DFT results

With PBE0@PBE, we obtain for an isolated sheet of HfZr2Se6 in #162 (thickness 1 layer) a VBM depth below vacuum of 6.3 eV.
With optB88-vdW, we obtain for an isolated sheet of Pt4S4Te3Se (remark: doubtful: the cell and its end members may not have kept one structure) an enthalpy of mixing from the two-dimensional end members PtSSe and PtSTe of the same structure type of -0.983 meV atom⁻¹.